| crystal | symmetry | case | functional | remark | result |
|---|---|---|---|---|---|
| CuCo3 | R-3m | - | r2SCAN + spin-orbit coupling | - | magnetocrystalline anisotropy coefficient 0.097 MJ/m³; magnetocrystalline energy 0.0089 meV per magnetic atom; anisotropy field Ba 0.17 T; magnetic hardness parameter 0.25; BH_max limit 171 kJ/m³ |
| CrAg8 | I4/mmm | - | r2SCAN + spin-orbit coupling | - | orbital moment per Cr atom (M ∥ c) -0.017 μ_B; Cr orbital magnetic moment (spin quantization axis along a) -0.018 μ_B |
| Cu2Ba2O3 | C2/m | - | GW (G0W0 from r2SCAN) | - | calculated VBM–CBM gap 3.70 eV |
| Ga3AuCu12 | P4/mmm | 197Au Mössbauer spectrum | DFT (r2SCAN) | - | gold quadrupole splitting Δ 0.16 mm/s |
| AuNiMg2 | P4/mmm | 197Au Mössbauer spectrum | DFT (r2SCAN) | - | gold quadrupole splitting Δ -0.57 mm/s; principal EFG component Vzz at the Au site -5.40 ×10²¹ V/m²; Au quadrupolar asymmetry parameter ηQ 0.00 |
| Ca6IrZn2 | P21/c | 193Ir Mössbauer spectrum | DFT (r2SCAN) | - | iridium quadrupole splitting Δ 0.91 mm/s; principal EFG component Vzz at the Ir site 5.60 ×10²¹ V/m²; Ir quadrupolar asymmetry parameter ηQ 0.55 |
| HfSiTe | P4/nmm | electrons | r2SCAN + spin-orbit coupling | The undoped crystal's own electrons and holes change the coefficient by 10 μV/K or more up to 10²¹ per cm³ at 300 K, up to 10²¹ at 600 K and up to 10²¹ at 900 K, and the second set's often at heavier doping and lower temperature too. Those values hang on the overlap, and on giving electrons and holes the same relaxation time. r2SCAN can close a real gap. HSE06 gives these bands no gap | Seebeck coefficient S at T = 300 K and doping concentration 1e+20 cm⁻³ -1 uV/K |
| Bi2Ge3O9 | P63/m | at 300 K | DFT (r2SCAN) | - | 4ph percentage of the scattering rate of heat-carrying modes 11; percentage contribution of tunneling to thermal conductivity 25 |
| K2HoBiS4 | P2/m | - | hybrid DFT (HSE06) | 4f levels left out | calculated energy gap including spin-orbit interaction 2.31 eV; calculated direct band gap with SOC 2.41 eV |
| AuPt4La2Sb3 | P-4m2 | 197Au Mössbauer spectrum | DFT (r2SCAN) | - | gold quadrupole splitting Δ 1.36 mm/s; principal EFG component Vzz at the Au site 12.9 ×10²¹ V/m²; Au quadrupolar asymmetry parameter ηQ 0.00 |
| Ag2Mg3Ba3 | Pnma | - | DFT (r2SCAN) | - | principal EFG component Vzz at the Ag site 6.58 ×10²¹ V/m²; Ag quadrupolar asymmetry parameter ηQ 0.56 |
| Co8TaZrHf2 | R3m | - | r2SCAN + spin-orbit coupling | - | orbital moment per Zr atom (M ∥ c) -0.040 μ_B; orbital moment per Ta atom (M ∥ c) 0.051 μ_B; Zr orbital magnetic moment (spin quantization axis along a) -0.033 μ_B; Ta orbital magnetic moment (spin quantization axis along a) 0.042 μ_B |
| RuFeV6 | Cmmm | - | r2SCAN + spin-orbit coupling | - | magnetocrystalline anisotropy coefficient 0.0058 MJ/m³; magnetocrystalline energy 0.0037 meV per magnetic atom |
| CrNbGe | Pnma | - | r2SCAN + spin-orbit coupling | - | orbital moment per Cr atom (M ∥ c) -0.008 μ_B; Cr orbital magnetic moment (spin quantization axis along a) -0.007 μ_B |
| trigonal beryllium fluoride (10-10) covered by trigonal BaMg2As2 (0001) | - | - | r2SCAN+rVV10 | - | ideal work of separation (W_sep) 0.29 J m-2; interfacial dipole shift -0.74 eV |
| Na2PtSe2 | Cmc21 | Mg on Na's site, site 4a at 0 0.06 0 | DD-RSH-CAM | - | transition level ε(1+/1−) measured from the VBM 1.97 eV; transition level ε(1+/1−) measured down from the CBM 0.41 eV |
| Sr2BaO3 | P-3m1 | interstitial Sr (Sr(i)), growth conditions most conducive to defect formation | r2SCAN with HSE06 band edges | further charges may be stable | defect formation energy at the valence band maximum (q = +2) -2.41 eV; defect formation energy at the valence band maximum (q = +1) 1.70 eV |
| Ga2ZnIrBa | P4/mmm | 193Ir Mössbauer spectrum | DFT (r2SCAN) | - | iridium quadrupole splitting Δ -0.21 mm/s; principal EFG component Vzz at the Ir site -1.38 ×10²¹ V/m²; Ir quadrupolar asymmetry parameter ηQ 0.00 |
| ordered Hf0.75Zr0.25O2 | P1 | - | DFT (r2SCAN) | - | polaron effective mass m*p (electron) 6.1 m_e; polaron-renormalized hole effective mass 5.5 m_e |
| PtRuCrW | Pmmm | - | DFT (r2SCAN) | - | principal EFG component Vzz at the Ru site 1.76 ×10²¹ V/m²; Ru quadrupolar coupling magnitude 19.6 MHz; max. NQR freq. (Ru) 5.71 MHz; principal EFG component Vzz at the Pt site -7.51 ×10²¹ V/m²; Pt quadrupolar asymmetry parameter ηQ 0.19 |
| GaInBa2O5 | Imma | Mg substitutional on In (Mg(In)), growth conditions most conducive to defect formation | r2SCAN with HSE06 band edges | - | E_form (EF at midgap) 0.24 eV |
| Al3Zn4AuBa2 | P-4m2 | - | DFT (r2SCAN) | - | principal EFG component Vzz at the Au site 29.2 ×10²¹ V/m²; Au quadrupolar asymmetry parameter ηQ 0.00 |
| MgH2Se2O8 | P21/c | at a temperature of 300 K | DFT (r2SCAN) | - | lattice thermal conductivity κL 2.4 W/mK; kL (no isotope scattering) 2.4 W/mK; lattice thermal conductivity of a polycrystal with 100 nm grains 2.0 W/mK; thermal diffusivity due to phonons 1.1 mm²/s; Cv-weighted anharmonic phonon linewidth as % of frequency 3.1 |
| PdAg2F6 | P42/mnm | holes | r2SCAN + spin-orbit coupling | The undoped crystal's own electrons and holes change the coefficient by 10 μV/K or more up to 10¹⁸ per cm³ at 600 K and up to 10²⁰ at 900 K, and the second set's often at heavier doping and lower temperature too. Those values, of which some even have their sign reversed, hang on the gap, and on giving electrons and holes the same relaxation time. r2SCAN usually makes a gap too narrow; The holes are so heavy that they may hop rather than move in bands, which the calculation assumes | Seebeck coefficient S at T = 900 K and doping concentration 1e+19 cm⁻³ 44 uV/K |